Computed values

According to HSE06 on r2SCAN geometries, an O atom (bonded to 2 In and 2 Ga at 1.89 to 2.52 Å) in a-In–Ga–Zn–O with cation ratio In:Ga:Zn = 2:3:1 (quenched structure 8, no defects) (remark: such values missed their lab check; a learned potential made the glass) has a NQCC C_Q for ¹⁷O of 3.68 MHz.
At the r2SCAN level, an O atom (bonded to 1 Ga and 2 Zn; 3.78 Å from the defect) at an O vacancy (charge 0; the missing O was bonded to 2 Ga and 1 Zn; nearest metals Zn at 1.5 Å, Ga at 1.6 Å, Ga at 2.5 Å, Zn at 3.0 Å and Ga at 3.3 Å) in amorphous gallium-zinc oxide (1:1 Ga:Zn) (remark: such values missed their lab check; a learned potential made the glass) shows a NQCC C_Q for ¹⁷O of 4.87 MHz and a η (EFG) of 0.32.